First-principles data

Zr₂TiNb₆ (space group Fmmm) (at 3 GPa) was studied in r²SCAN, where its lattice constant a equals 4.705 Å, its lattice constant b equals 10.05 Å, its lattice constant c equals 14.19 Å, its density equals 7.801 g/cm³, its mean distance to the nearest neighbour equals 2.800 Å and its shortest distance from Ti to its first shell of neighbours equals 2.937 Å.

Within PET-MAD-S 1.6 (machine-learned potential), MgGaTlSe₂Te₂ (space group C2) (remark: without LO-TO splitting) is found to have a highest zone-center phonon of 265 cm-1.

FeInAl2 (space group I4/mmm) was studied in HSE (remark: doubtful), where its bulk modulus equals 87 GPa.

Within RPA@r2SCAN, ScTeH (space group P6̄m2) is found to have a formation energy of -1.03 eV/atom.

TlCd₂BO₃BrCl (space group R3) was studied in Hartree-Fock, where its shear modulus (Hill average) equals 9.51 GPa, its Young's modulus (Hill average) equals 25.29 GPa, its elastic constant C11 equals 59.77 GPa, its elastic constant C12 equals 21.02 GPa and its elastic constant C13 equals 14.84 GPa.

Within BEEF-vdW, LaRuSi (space group P4/nmm) is found to have a formation energy of -0.78 eV/atom.

Within HSE, Y4Au3Li (space group P4/mmm) (+2.4% biaxial strain in the (001) plane, other dimensions held) (remark: without LO-TO splitting) is found to have a highest zone-center phonon of 308 cm-1.

FeCr2S4 (space group C2/m) (-2.4% biaxial strain in the (001) plane) was studied in GGA-PBEsol, where its density of states within about 0.2 eV of the Fermi level equals 0.625 states/eV per atom, its energy relative to the unstrained cell equals 15.26 meV/atom and its mean in-plane stress, positive in tension equals -8.270 GPa.